Simulation summary

r²SCAN molecular dynamics run on hydroxylated alpha-Al2O3(0001) (15.3 bridging OH/nm²), one impact of a neutral 25 eV Ar atom, straight down the normal, aimed 1.44 Å off the H atom sitting 0.8 Å above the top and 0.95 Å off the O atom at the top, slab at 0 K, at the point of strongest force on the projectile (remark: one trajectory, not a mean) finished: force on the projectile = 18.3 eV/Å, distance from the projectile to the nearest O atom = 1.76 Å, depth of the projectile (below the host's highest atom, negative above it) = -1.16 Å